First-principles data

crystal; space group; method; result
hexagonal Bi₂NiY₆; P6̄2m, no. 189; r²SCAN+rVV10; "Ni local moment 0.23 μ_B; Bi local moment -0.03 μ_B"
rhombohedral PtCo₃Sc₄; R3̄m, no. 166; r2SCAN; Pt local moment 0.12 μ_B
trigonal RuLiKF₆; P312, no. 149; r2SCAN; "Ru local moment 1.20 μ_B; F local moment 0.06 μ_B"
Cu2NiGeO4; Fmm2; r²SCAN+U; "Cu local moment 0.10 μ_B; Ni local moment 1.57 μ_B"
Li4Ni3Mn(PO4)4; Pm; r²SCAN+U; Mn local moment 4.21 μ_B
hexagonal AuCuSc₄C₂; P6̄m2, no. 187; r2SCAN; Cu local moment 0.04 μ_B
tetragonal AlY₂Ca; P4/mmm, no. 123; r2SCAN; "Ca local moment 0.11 μ_B; Y local moment 0.09 μ_B; Al local moment 0.06 μ_B"
monoclinic NpK₂Br₂Cl₄; C2/m, no. 12; r²SCAN+rVV10; Np local moment 2.87 μ_B
Y2Ni3RuP4; P-4m2; r2SCAN; Ru local moment 0.24 μ_B
tetragonal Ir₂NiO₆; P4₂/mnm, no. 136; r²SCAN+U; Ni local moment 1.60 μ_B
orthorhombic FeHf₂Si; Cmcm, no. 63; r2SCAN; Fe local moment 1.40 μ_B
trigonal VPbTlCl₆; P312, no. 149; r²SCAN+U+rVV10; V local moment 1.76 μ_B
monoclinic RuCoS₄; P2₁/c, no. 14; r2SCAN; "Co local moment 1.05 μ_B; Ru local moment -0.04 μ_B"
monoclinic Pu₂Br₂Cl₃; C2/m, no. 12; r²SCAN+rVV10; Pu local moment 5.13 μ_B
triclinic C₁₀H₁₈Cl₄CuN₄; P1̄, no. 2; r²SCAN+rVV10; Cu local moment 0.58 μ_B
cubic GaFe₄Ti; F4̄3m, no. 216; r2SCAN; "Ti local moment -1.17 μ_B; Fe local moment 2.30 μ_B; Ga local moment -0.10 μ_B"
monoclinic V₃SBr₇; Cm, no. 8; r²SCAN+U+rVV10; S local moment -0.10 μ_B
monoclinic PtNiCo₆; C2/m, no. 12; r2SCAN; "Ni local moment 0.73 μ_B; Pt local moment 0.35 μ_B"
Rb3Ca4F12; Im-3; r2SCAN; F local moment 0.08 μ_B
tetragonal NiCo₃Mn₄; I4/mmm, no. 139; r2SCAN; "Mn local moment 3.23 μ_B; Ni local moment 0.88 μ_B"
tetragonal RhHf₅Sb₂; I4/mcm, no. 140; r2SCAN; Rh local moment 0.08 μ_B
monoclinic Am₂Ca₃Sb₃O₁₄; C2/m, no. 12; r2SCAN; Am local moment 5.03 μ_B
Li2PuCl6; P42/mnm; r²SCAN+U; Pu local moment 3.86 μ_B
cubic GaPdNb₆; Pm3̄, no. 200; r2SCAN; "Nb local moment 0.15 μ_B; Pd local moment 0.15 μ_B"
orthorhombic MnTi₃; Cmcm, no. 63; r2SCAN; Mn local moment -3.26 μ_B
antiperovskite AlCe₃C; -; r2SCAN; "Ce local moment 0.68 μ_B; Al local moment -0.12 μ_B; C local moment -0.11 μ_B"
orthorhombic Rh₃Ni₂Cr; Cmmm, no. 65; r2SCAN; Cr local moment -2.59 μ_B
cubic GaNi₆Y₁₂; Im3̄, no. 204; r2SCAN; Ni local moment 0.07 μ_B
SrPuO2(TeO3)2; C2/m; r²SCAN+rVV10; Pu local moment 1.67 μ_B
CuMn4S8; F-43m; r2SCAN; "Cu local moment -0.11 μ_B; Mn local moment 3.27 μ_B"
triclinic PdLiH₂F₈; P1̄, no. 2; r²SCAN+rVV10; Pd local moment 0.35 μ_B
rhombohedral BaMn₃B₄O₁₂; R32, no. 155; r²SCAN+U; Mn local moment 3.21 μ_B